First-principles data

We ran GGA-PBE on the (010) ZrTiN surface (Cmmm) (3.8 Å film) and found that its surface energy is 2.32 J/m2. We ran GGA-PBEsol on the (110) surface of ScYN2 (P4/mmm) (14.1 Å film) and found that its surface energy is 1.03 J/m2.